Crystal; Symmetry; System; Method; Remark; Result
tetragonal AgBSe₂; I4̄2d; (110) facet, 4.0 Å film; PBEsol; -; electron affinity 3.7 eV
MnAu2Zn; -; (110) film, about 9 Å thick, with Pt for the outermost Au; GAM; -; "density of states within about 0.2 eV of the Fermi energy 0.454 states/eV per atom; spin polarisation in the vicinity of the Fermi level -15.05 %; largest atomic spin magnetic moment 4.260 μ_B"
tetragonal Ta₄Ru₃Al intermetallic; P4/mmm; -; PET-OMAD-S (machine-learned potential); -; "Hill-averaged shear modulus G_H 81.94 GPa; modulus of elasticity (Hill average) 217.9 GPa; C11 366.4 GPa; C12 116.5 GPa; C13 171.0 GPa; C33 272.7 GPa"
rhombohedral titanium aluminum carbide (Ti₂AlC); R3m; Zr atom occupying a Ti lattice site (site 1 of 2), 1 in 14; PET-MAD-S 1.6 (machine-learned potential); -; energy of substitution 0.4 eV
monoclinic Ba₂CaB₂S₆; C2/m; P atom occupying a S lattice site (site 1 of 2), 1 in 18; optB88-vdW; doubtful: it includes the strain energy of another functional's geometry; energy of substitution 2.7 eV
tetragonal strontium palladium silver silicide (SrPdAgSi₂); I4̄m2; Ba atom occupying a Sr lattice site, 1 in 5; HISS; -; density of states within about 0.4 eV of the Fermi energy 0.335 states/eV per atom
tetragonal Co₂NiAg intermetallic; I4/mmm; Li atom occupying an Ag lattice site, 1 in 9; r2SCAN; -; "density of states within about 0.4 eV of the Fermi energy 0.854 states/eV per atom; spin polarisation in the vicinity of the Fermi level -69.42 %; largest atomic spin magnetic moment 2.028 μ_B"
Ba2Nb5O9; P4/mmm; Na substituting for Nb (5-fold site), 1 in 10; HSE06; -; energy of substitution 1.1 eV